Computed values

We ran HISS on interstitial N in monoclinic ZrO2 [P21/c] (net spin 1 μB at charge +2 and 0 μB at charge +1) (remark: the host also self-traps holes; such values missed their lab check) and found that its vertical luminescence energy for valence-band hole capture, initial defect charge +1 is 0.79 eV and its vertical absorption energy for exciting a valence band electron to the defect at charge +2 is 4.88 eV.
We ran r²SCAN-D4/SMD//B3LYP-D4 on the aqueous cleavage of the Hf-O bond of Hf(OH)3-OTi(OH)3 (a cluster model of doped or mixed HfO2) by HCl (3 further explicit waters, etchant at 1 mol/L, its parts already together, a path on which the metal first binds the new group) (remark: this method missed its lab check; includes the metal's uptake of water; the metal may hold too few waters; forms with a further bridge, which can be much lower, were left out) and found that its Gibbs free energy change at 25 °C from the separated reactants to transition state 1 (Hf-Cl bond-forming step) is -32.4 kJ/mol, its G_rel of the 1st intermediate (intact bond, new metal-bound group other than H2O, T = 25 °C, referenced to separated reactants) is -62.2 kJ/mol, its free energy at 25 °C of the second activated complex (2 hydrogen transfers) relative to the sum of the individual reactant free energies is -24.8 kJ/mol, its relative free energy of the bond-intact second intermediate bearing a new non-aqua ligand on the metal (25 °C, sum of isolated reactants set to zero) is -31.6 kJ/mol and its TS3 free energy vs. free reactants (Hf-O bond rupture, 25 °C) is -17.1 kJ/mol.